Simulation summary

reaction Ru(acac)2(CO)2* → Ru(acac)2(CO)* + CO* on Ru(0001), acac: acetylacetonate | optB88-vdW//rev-vdW-DF2 (remark: this method puts whole depositions too far uphill) | reaction energy (each species adsorbed separately) -1.33 eV
Mo(110) (clean surface), reaction InMe3 → InMe2* + Me* (InMe3 = trimethylindium) at a full inhibitor layer of (dimethylamino)trimethylsilane (bound by SiMe3(NMe2) → SiC5H14N* + ½ H2; 2.0 per nm²), less one molecule per cell,, 1.54 nm² of surface per supercell | r2SCAN+rVV10 (remark: not checked against measurements; other bonds change too) | reaction energy (from the separated reactants to the adsorbed products) -4.12 eV